DFT results

an isolated pair of neutral N and Nb atoms, lowest electronic state found by scalar-relativistic r2SCAN -> ΔE from the lowest to the next-lowest electronic configuration found at R = 1.2 Å 0.34 eV, ΔE from the lowest to the next-lowest electronic configuration found at R = 1.3 Å 0.40 eV, ΔE from the lowest to the next-lowest electronic configuration found at R = 1.4 Å 0.46 eV, ΔE from the lowest to the next-lowest electronic configuration found at R = 1.5 Å 0.46 eV
BH3 adsorbed on silanol-terminated α-quartz SiO2(0001), 9.7 geminal Si–OH nm⁻², coverage 0.70 per nm², intact by r2SCAN+rVV10 (remark: this method missed its lab check; counts from the monomer, though the vapour can be largely dimers) -> adsorption energy (negative if bound) -0.95 eV
the gas-phase dissociative electron attachment e⁻ + GeMe2(vinyl) → GeMe(vinyl)⁻ + CH3 by ωB97M-V//ωB97X-D3(BJ) (remark: not checked against measurements) -> thermochemical reaction threshold ΔE(0 K) 1.25 eV
near-interface V_O, monoclinic HfO2(001) on amorphous SiO2, 2.2 Å into the amorphous SiO2 from interface 1, total charge 0, reaction: Si-Si + H2 → Si-H + H-Si by r2SCAN+rVV10 (remark: one path at one site in one model; an end point may not be fully relaxed; may include a change elsewhere in the stack; the path dips below its end; not checked against measurements) -> energy of the final state relative to the initial state -0.58 eV
GaN (gallium(III) nitride), interstitial H next to Fe substituting for Ga (H_i–Fe_Ga), charge +1, spin 5/2, about C3v symmetry, nucleus: N with 1 H at 1.01 Å and 3 Ga at 1.95 Å, 3.06 Å from the atom with the most spin by DD-PBE0 on HSE06 geometries -> ¹⁴N isotropic hyperfine coupling constant 0.30 MHz, axial part b of the ¹⁴N hyperfine interaction (A∥ = a_iso + 2b) 0.46 MHz, ¹⁴N NQCC 1.70 MHz, N↑ − N↓ in the atom's Voronoi cell 0.023 electrons
Ru(0001) surface with a 1/4 ML p(2×2) oxygen adlayer in hcp hollow sites, surface Ru atom (bonded to O and 9 Ru, and to Ru of the adsorbate; 1.1 Å below the adsorbate-free surface's top heavy atom; one of 3 alike) beside the adsorbed product of the step Ru(EtCp)2 → Ru(EtCp)* + EtCp*, coverage 0.99 per nm² by r2SCAN on r2SCAN+rVV10 geometries (remark: the product may have lower forms) -> ground-state q_Bader(Ru) 0.23 e, final-state Bader charge of Ru, including the core-hole charge -0.08 e, difference between the highest and lowest initial-state Ru 3d5/2 shifts of like atoms 0.11 eV
La-doped polar orthorhombic ZrO2 (Pca2₁) with La on 6.25% of cation sites and charge-compensating vacancies on 1.56% of O sites, (111) film at +1% biaxial strain, one quasi-random Zr30La2O63 cell by r2SCAN (remark: not checked against measurements) -> mean static dielectric constant at fixed strain 28.9, ε⊥ (static, normal to the film plane, fixed strain) 28.2, ε∞ (mean) 4.98, static dielectric constant for E ∥ a (long axis), clamped cell 23.5, clamped static relative permittivity along b 30.2, κ along the polar axis c (static, fixed strain) 32.8
the reaction Cu(dmap)2* → Cu(CH3N(CH3)CH2CH(CH2)O)(dmap)* + H* on Al-terminated θ-CuAl2(001) precovered with 15.9 Al per nm², 1.83 nm² cell, dmap: 1-dimethylamino-2-propoxide by r2SCAN+rVV10//rev-vdW-DF2 (remark: the same calculation in rev-vdW-DF2 missed its lab check on clean surfaces' barriers; the surface itself rearranges; only an estimate, as no saddle converged) -> transition-state energy relative to the gas-phase reactant -2.37 eV, coverage-induced shift of the transition-state energy from its clean-surface value, both relative to the gas phase 0.73 eV
2H-MoS2 in P63/mmc, interstitial As by HSE06 (remark: a lower state may be missing; a further charge may be stable; this method missed its lab check) -> lower limit of the stable charge states -1 e
Mo (molybdenum), substitutional Ta atom (Ta_Mo) by RPBE (remark: the same calculation in PBEsol missed its lab check) -> one third of the trace of the isotropic elastic dipole tensor, Tr(P)/3 (positive if the defect expands the lattice) 3.5 eV
PH(CF3) + H⁺ + 2e⁻ channel in the electron ionization of gas-phase PH2(CF3) by ωB97M-V//ωB97X-D3(BJ) (remark: not checked against measurements) -> thermochemical reaction threshold ΔE(0 K) 16.98 eV
an isolated pair of neutral B and Rh atoms, lowest electronic state found, positive if the Rh end is positive by scalar-relativistic r2SCAN -> electric dipole moment μ(r = 0.4 Å) -2.19 D, electric dipole moment μ(r = 0.45 Å) -2.68 D, electric dipole moment μ(r = 0.5 Å) -3.03 D, electric dipole moment μ(r = 0.6 Å) -3.58 D, electric dipole moment μ(r = 0.7 Å) -3.57 D, electric dipole moment μ(r = 0.8 Å) -0.71 D
Σ39 (752)[-111] symmetric tilt grain boundary in fcc Ir by r2SCAN -> min. Ir-Ir interatomic distance, d_min 2.44 Å
amorphous WO3 with 4.1 OH per nm² (a model of tungsten's native oxide), (benzene)(1,3-cyclohexadiene)ruthenium adsorbed, 1.46 nm² cell by transition-state theory on rev-vdW-DF2//r2SCAN+rVV10 (remark: not checked against measurements; one patch of a glass that a learned potential made) -> Arrhenius activation energy of molecular desorption at 250 °C 0.73 eV, log10 of the rate coefficient for molecular desorption in s⁻¹ at 150 °C 9.4, log10 of the rate coefficient for molecular desorption in s⁻¹ at 250 °C 11.1, log10 of the rate coefficient for molecular desorption in s⁻¹ at 350 °C 12.2, log10 of the rate coefficient for molecular desorption in s⁻¹ at 450 °C 12.9
H2O2-induced Ge–Ge bond oxidation in a GeH2(OH)-GeH3 cluster modeling elemental Ge under aqueous conditions, 3 further explicit waters, etchant at 1 mol/L, multistep oxidation by LC-ωPBE-D3(BJ)/SMD//B3LYP-D4 (remark: this method missed its lab check; ωB97M-V's barriers for Ge and SiGe are far above those from measured etch rates) -> maximum Gibbs energy rise from the reactants or any minimum to a later transition state at 25 °C 171.2 kJ/mol, log10 of the per-bond transition state theory rate in s⁻¹ at 25 °C in 1 M etchant -17.2
bare amorphous InGaZnO4, C atom (bonded to 3 H and N; one of 6 alike) of intact adsorbed ZrCp(NMe2)3, coverage 0.86 per nm² by r2SCAN+rVV10 (remark: one small patch, and a learned potential made the glass; at best metastable, as a reacted form is lower) -> min. C-H bond distance 1.08 Å, max. C-H bond distance 1.10 Å, C-N bond distance 1.48 Å, z − z(top heavy atom of the adsorbate-free surface) 1.1 Å
SiCl3F* → SiCl3* + F* on Ni/Si-terminated NiSi(111) by RPBE//rev-vdW-DF2 (remark: not checked against measurements) -> ΔE_rxn (species adsorbed separately) -1.09 eV
hydroxylated monoclinic HfO2(-111), with 2.3 terminal OH and 2.3 bridging OH per nm², C atom (in C3H9Si; bonded to 3 H and Si; one of 3 alike) of the adsorbed product of the step O-H* + SiMe3Cl → O-SiMe3* + HCl, coverage 0.76 per nm² by r2SCAN ΔSCF on r2SCAN+rVV10 geometries (remark: its lab check passed, but had no case like this; the product may have lower forms) -> C 1s XPS binding energy referred to the vacuum level of the surface before adsorption and calibrated to a single measured peak 289.09 eV
Mo((CH3)3CN)(N(CH3)2)2 adsorbed on Si-terminated Mo3Si(110) by RPBE//rev-vdW-DF2 (remark: the same calculation in rev-vdW-DF2 missed its lab check) -> formation energy relative to Mo(s), CH4(g), NH3(g) and H2(g) 8.60 eV
electron-impact cracking of BeCl2 gas to BeCl⁺ + Cl + 2e⁻ by PBE0-D3(BJ)//ωB97X-D3(BJ) (remark: not checked against measurements) -> thermochemical reaction threshold ΔE(0 K) 14.22 eV
rutile germanium oxide in P42/mnm, interstitial H (H_i) by HSE06 -> highest thermodynamically stable charge state 1 e, lower limit of the stable charge states 0.00 e
CH2OH(ads) → CH2(ads) + OH(ads) on mixed-terminated (Co/Si) CoSi(100) by harmonic transition-state theory on optB88-vdW//rev-vdW-DF2 (remark: the same calculation in rev-vdW-DF2 missed its lab check on barriers) -> log10 k_fwd (s⁻¹) at 200 °C 12.3, log10 k_fwd (s⁻¹) at 300 °C 12.5, log10 k_fwd (s⁻¹) at 400 °C 12.6, base-10 logarithm of the per-site reverse rate constant in s⁻¹ at 300 °C and unit coverages 3.1
Sc adatom on free-standing 1H-MoSe2 monolayer with a Mo monovacancy by r2SCAN+rVV10 (remark: not checked against measurements; the atom falls into the opening, which then holds it; leaving the opening costs more) -> permeation barrier across the sheet, referenced to the landing site 0.00 eV
a single Ru adatom on one layer of pseudomorphic Au on W(110) by r2SCAN+rVV10 (remark: this method missed its lab check on metal adatoms; the added element's arrangement is assumed) -> adatom adsorption energy E_ads (gas-phase atom as zero, negative if bound) -3.616 eV
isolated neutral Nb–Cd diatomic system, lowest electronic state found, the interaction energy over the bare nuclei's repulsion by scalar-relativistic r2SCAN (remark: not checked against measurements) -> Coulomb screening factor for atoms 2.2 Å apart 0.000102, Coulomb screening factor for atoms 2.4 Å apart 1.67e-05, Coulomb screening factor for atoms 2.6 Å apart -2.59e-05, Coulomb screening factor for atoms 2.8 Å apart -4.52e-05
MoRhP in Pnma, r2SCAN structure, axes b < a < c by r2SCAN + Boltzmann transport with a constant relaxation time (remark: this method missed its lab check on Hall coefficients for a constant mean free path; the mean Hall coefficient's sign depends on the scattering that is assumed; so anisotropic that a polycrystal's value can lie far from the mean) -> ordinary Hall effect (OHE) coefficient in a weak a-axis magnetic field at 295 K (negative for electrons) 13.1 ×10⁻¹⁰ m³/C, ordinary low-field Hall coefficient RH for B ∥ b at 295 K (negative for electrons) -13.3 ×10⁻¹⁰ m³/C, low-field ordinary Hall coefficient RH at 295 K for B ∥ c 4.98 ×10⁻¹⁰ m³/C, ordinary RH at 295 K (low-field limit, directional average, negative if electron-like) 1.58 ×10⁻¹⁰ m³/C
hydroxylated m-ZrO2(-111), bridging OH coverage 4.5 nm⁻², bis(cyclopentadienyl)ruthenium adsorbed, 1.33 nm² cell by optB88-vdW//r2SCAN+rVV10 (remark: not checked against measurements) -> adsorption energy for molecular (undissociated) adsorption, negative if favorable -0.91 eV
single Pd atom on freestanding 1H-NbS2 monolayer with an S divacancy formed by removing the top and bottom S atoms of one column, where it lands by rev-vdW-DF2 -> Bader charge of Pd -0.59 e, local magnetic moment on the Pd atom from Hirshfeld partitioning 0.00 Bohr magnetons, N↑ − N↓ 0 Bohr magnetons, shortest Pd–Nb interatomic distance 2.56 Å
gaseous HfCl3(NiPr2), name: trichloro(diisopropylamido)hafnium by ωB97X-D3(BJ) -> vibrational zero-point energy 5.436 eV
clean TiN(100) surface, reaction Mo(NMe2)4 → Mo(NMe2)3* + NMe2* (Mo(NMe2)4 = tetrakis(dimethylamido)molybdenum), 1.16 nm² cell by optB88-vdW//r2SCAN+rVV10 (remark: not checked against measurements) -> reaction energy with the products still adsorbed, referenced to the separated reactants -2.95 eV
Cu2O(100) surface bearing 5.6 bridging OH groups per nm², representing the native oxide of copper, reaction HfCpCl3 → Hf(C5H5)Cl2* + Cl* (with one of the surface's OH pulled off it and onto the Hf, so that the unit has no bond to the surface; HfCpCl3 = trichloro(cyclopentadienyl)hafnium), 1.43 nm² cell by rev-vdW-DF2//r2SCAN+rVV10 (remark: r2SCAN+rVV10 missed its lab check on barriers; an approximate top, which may be no true saddle) -> transition-state energy referenced to the reactants at infinite separation -1.01 eV
gas-phase ion-pair formation e⁻ + GaMe2(hfac) → GaMe(hfac)⁺ + CH3⁻ + e⁻, hfac: hexafluoroacetylacetonato by r2SCAN-D4//ωB97X-D3(BJ) (remark: not checked against measurements) -> thermochemical reaction threshold ΔE(0 K) 9.67 eV